crystal & system & theory & remark & reaction enthalpy at 298 K [eV] \\
\hline
reaction Rh(hfac)(CO)2(g) + 1/4 CH3OH(g) → Rh(s) + Hhfac(g) + 9/4 CO(g) & Hhfac: hexafluoroacetylacetone (enol), hfac: hexafluoroacetylacetonate & ωB97M(2) with measured sublimation enthalpies & the same calculation in ωB97M-V missed its lab check & 0.94 \\
balanced reaction Mo(PF₃)₆(g) + 8/3 SiH₃Cl(g) → MoSi₂(s) + 2/3 SiCl₄(g) + 6 PF₃(g) + 4 H₂(g) & - & ωB97M(2) with measured sublimation enthalpies and rev-vdW-DF2's formation energy of the solid & the same calculation in ωB97M-V missed its lab check & 1.11 \\